Computed values

hybrid DFT (HSE06) run on K2CuAuBr6 in #4 finished: computed E_g^dir = 0.96 eV
hybrid DFT (HSE06) run on RbCdSb in #129 finished: computed E_g^dir = 0.19 eV
hybrid DFT (HSE06) run on Mg5TeSe3S in #1 finished: computed E_g^dir = 3.50 eV
hybrid DFT (HSE06) run on K3NBr6 in #12 finished: computed E_g^dir = 3.00 eV
hybrid DFT (HSE06) run on Pb3TiO5 in P1 finished: computed E_g^dir = 3.55 eV
hybrid DFT (HSE06) run on Ca2P2S6 in #14 finished: computed E_g^dir = 4.26 eV
hybrid DFT (HSE06) run on Cs2PbF6 in #186 finished: computed E_g^dir = 5.80 eV
hybrid DFT (HSE06) run on SrF4 in #129 finished: computed E_g^dir = 4.59 eV, D_calc = 3.41 g/cc, formation energy ΔE_cp relative to the most competing phases = 190 meV per atom
hybrid DFT (HSE06) run on NaAg2TaS4 in #111 finished: computed E_g^dir = 3.03 eV
r2SCAN+U+rVV10 run on MnThI6 in #146 finished: computed E_g^dir = 3.06 eV
hybrid DFT (HSE06) run on Ca3GeN3 in #148 finished: computed E_g^dir = 1.66 eV
hybrid DFT (HSE06) run on TaSBr in R3m finished: computed E_g^dir = 1.28 eV
r2SCAN+rVV10 run on TlPaSe3 in #186 finished: computed E_g^dir = 0.78 eV
hybrid DFT (HSE06) run on B9C2N9 in #156 finished: computed E_g^dir = 7.47 eV
r2SCAN+U run on AlVO4 in #20 finished: computed E_g^dir = 3.84 eV
hybrid DFT (HSE06) run on RbCuTe in #194 finished: computed E_g^dir = 1.59 eV
hybrid DFT (HSE06) run on AgBiTe2 in #166 finished: computed E_g^dir = 1.38 eV; vs observed: AgBiTe2 (rocksalt (B1), Fm-3m): band gap = 0.3 eV
hybrid DFT (HSE06) run on Ba2CdAs2 in #72 finished: computed E_g^dir = 1.44 eV
hybrid DFT (HSE06) run on Li3RhO3 in #2 finished: computed E_g^dir = 3.57 eV
HSE06+D3 run on Sr2Cd3I10 in #12 finished: computed E_g^dir = 3.49 eV, D_calc = 5.22 g/cc, formation energy ΔE_cp relative to the most competing phases = 31 meV per atom
hybrid DFT (HSE06) run on LuScF6 in #119 finished: computed E_g^dir = 8.84 eV, D_calc = 4.05 g/cc, formation energy ΔE_cp relative to the most competing phases = 95 meV per atom
DFT (r2SCAN) run on Na2RuF6 in #162 finished: computed E_g^dir = 0.71 eV
r2SCAN+rVV10 run on Cs2BeHBr3 in #14 finished: computed E_g^dir = 5.39 eV
hybrid DFT (HSE06) run on PbBiF5 in #129 finished: computed E_g^dir = 6.50 eV
DFT (r2SCAN) run on BaLu2O4 in #63 finished: computed E_g^dir = 3.25 eV
hybrid DFT (HSE06) run on LiLuSe2 in #10 finished: computed E_g^dir = 2.13 eV, D_calc = 6.35 g/cc, formation energy ΔE_cp relative to the most competing phases = 23 meV per atom
hybrid DFT (HSE06) run on BaTiF6 in #166 finished: computed E_g^dir = 6.84 eV
hybrid DFT (HSE06) run on MgHSCl in #186 finished: computed E_g^dir = 4.82 eV
DFT (r2SCAN) run on Mn5Ge3N8 in #1 finished: computed E_g^dir = 0.21 eV
hybrid DFT (HSE06) run on AcSn2Br7 in #11 finished: computed E_g^dir = 2.94 eV
hybrid DFT (HSE06) run on MoTeO6 in #148 finished: computed E_g^dir = 3.39 eV
hybrid DFT (HSE06) run on BaCaTe2 in #129 finished: computed E_g^dir = 2.11 eV